Computed values

When Ru/Si-terminated CsCl-structured RuSi(110) with adsorbed cyclo[CH(SiCl<sub>3</sub>)CHCHCHCH] is calculated with rev-vdW-DF2, the shortest bond from adsorbate C to surface Ru is 2.29 Å, the Cl-Si bond length within the adsorbate is 2.05 Å, the Si-C bond length within the adsorbate is 1.89 Å and the longest C-C bond length within the adsorbate is 1.52 Å. When MoO2Cl2 adsorbed on a full inhibitor layer of CF3COOH (bound by CF3COOH + OH* → C2O2F3* + H2O; 3.4 per nm²) on amorphous SiO<sub>2</sub> surface bearing 4.1 OH groups per nm² (1.45 nm² cell, gas at 10 Pa) is calculated with transition-state theory on ωB97M-V//r²SCAN+rVV10 (remark: not checked against measurements; one patch of a glass that a learned potential made; the slab has a lower form; with estimated vibrations), the log10 of the equilibrium fractional coverage by the intact molecule, ignoring reactions (400 °C) is -9.8.